{"compound": "amorphous SiO₂ with 4.1 OH/nm²", "system": "reaction Ru(tmm)(CO)3 → Ru(tmm)(CO)2* + CO (Ru(tmm)(CO)3 = tricarbonyl(trimethylenemethane)ruthenium) at a full inhibitor layer of phenol (bound by phenol + OH* → C6H5O* + H2O; 4.1 per nm²), less one molecule per cell,, 1.45 nm² supercell", "method": "HSE06-D3(BJ)//r2SCAN+rVV10", "remark": "not checked against measurements; a product has no bond to the surface, and might desorb; one patch of a glass that a learned potential made; the slab has a lower form", "E(adsorbed products) − E(separated reactants) [eV]": 1.66, "ΔE_rxn (separated reactants → separated products) [eV]": 1.97}